At the TASK level, a Si dangling bond (backed by three C) with As in place of the Si near the interface of SiO2 on the polar faces of 4H-SiC (0.8 Å into the 4H-SiC from interface 1, the Si face, (0001), of 4H-SiC against SiO2) (remark: one site in one model; one charge is only metastable; the same calculation in HSE06 missed its lab check) shows a +2/+1 trap level above the valence band edge of 4H-SiC of -0.60 eV.